When aluminum (111) surface, bare before adsorption, with 4.8 × 10¹⁴ S atoms/cm² adsorbed (0.83 nm² supercell) is calculated with r2SCAN+rVV10 (remark: from a provisional projection), the mean ICOHP per S–Al bond for S adsorbed in an fcc hollow and coordinated to 3 Al is -4.20 eV and the average ICOBI-derived bond order between an added S atom in an fcc hollow and its 3 bonded Al neighbors is 0.61.